Computed values

| crystal | symmetry | system | method | result |
|---|---|---|---|---|
| Rb5AgO2Te | P4/mmm | - | HSE06 | theoretical band gap 2.39 eV |
| Pt5Al6 | Immm | - | MACE-MPA-0 (machine-learned potential) | volume 15.3 Å³/atom |
| YbCo2Ga2 | I4/mmm, No. 139 | under biaxial strain of -3% in the (001) plane, other dimensions fixed | HSE06 | density of states within about 0.2 eV of the Fermi level 0.552 states/eV per atom |
| MgTl2Se4 | P-42m, No. 111 | - | HSE06 | electron effective mass 0.12 m_e |